Li3Y2USe6 (space group C2/m) by HSE06 → calculated band gap 1.02 eV
Nd2NF3 (space group C2/m) by HSE06 (remark: 4f levels left out) → calculated band gap 4.04 eV
NiCu2Au (space group I4/mmm) by r2SCAN → calculated band gap 0.00 eV
ScInVCl6 (space group P-31c) by HSE06 → calculated band gap 3.12 eV
CuAsS2 (space group Pna21) by r2SCAN → calculated band gap 0.48 eV
PtSi3As2 (space group P1) by HSE06 → calculated band gap 0.77 eV
CaLaPt8Ga2 (space group P6/mmm) by r2SCAN → calculated band gap 0.00 eV
TiSnGeO6 (space group P-31c) by HSE06 → calculated band gap 4.09 eV